Computed values

PBEsol ΔSCF on r²SCAN+rVV10 geometries run on pristine W(110), surface W atom (bonded to 10 W, and to 2 C and O of the adsorbate; 0.1 Å above the adsorbate-free surface's top heavy atom) beside the adsorbed product of the step CCTBA → CO* + C11H10Co2O5* (CCTBA dissociates at its Co-C bond), coverage 0.88 per nm² (remark: its lab check passed, but had no case like this; the product may have lower forms) finished: binding energy of the W 4f7/2 photoemission line (zero at the Fermi level, calibrated using one measured line) = 31.54 eV, ΔEB(W 4f7/2) relative to the substrate line = 0.14 eV